Calculated properties

crystal & space group & system & method & cell volume per atom [Å3/atom] \\
\hline
LaTlS2 & R-3m & P2/m order with 50% unlike pairs & MACE-MPA-0 (machine-learned potential) & 30 \\